First-principles data

theta-alumina (C2/m), +3% biaxial strain in the (001) plane, other dimensions held / DFT-PBEsol / mean nearest-neighbour distance 1.816 Å / smallest first-neighbour distance of oxygen 1.776 Å / maximum distance from O to its first-shell neighbors 2.055 Å
Fe4MnB2P (I4/mcm), -3% biaxial strain in the (100) plane / CHGNet 0.3.0 (machine-learned potential) / volume 9 Å³/atom
RuCo2NiSi8 (C2/m) / LAK / average DOS within approximately ±0.4 eV of the Fermi level 0.328 states/eV per atom
NiCo5Ti4 (P4/mmm) / DFT-PBE (remark: doubtful) / total magnetic moment per atom 0.4 μB/atom